Calculated properties

When Sc2Ni2Zn [Immm, no. 71] is calculated with SevenNet-l3i5 (machine-learned potential), the atomic volume is 16.1 A^3/atom.
When the (11-20) surface of ScVB4 [P6/mmm] (6.0 Å film) is calculated with GGA-PBEsol, the surface formation energy is 3.64 J m⁻².
We ran r2SCAN+D3(BJ)+SOC on Y6Ru5Ag(0 0 1) surface [Immm, no. 71] (t_film = 21.5 Å) (remark: doubtful: it includes the strain energy of another functional's geometry) and found that its surface formation energy is 2.02 J m⁻².
When Bi6O3GeS5 [Cm, no. 8] (two solute atoms near each other) is calculated with r2SCANh, the calculated maximum gap around the Fermi energy is 0.545 eV and the calculated HOMO-LUMO energy gap ΔEHL is 0.545 eV.
When the Mn_Cu defect in ZrCuSi [Pnma, no. 62] (substituted fraction x = 1/8) is calculated with HSE, the D(E) averaged from about 0.4 eV below to about 0.4 eV above EF is 0.326 states/eV per atom.
We ran GGA-PBEsol on Ba3Ga2Ge2 [Immm] and found that its formation energy from the elements is -0.60 eV/atom.
When CsCl-type iron monosilicide(1 1 0) surface (t_film = 17.4 Å) is calculated with rMS-RPBEl (remark: doubtful: it includes the strain energy of another functional's geometry), the surface formation energy is 1.95 J m⁻².
We ran GGA-PBEsol on La2YGaN [P4/mmm] and found that its D(E) averaged from about 0.4 eV below to about 0.4 eV above EF is 0.524 states/eV per atom.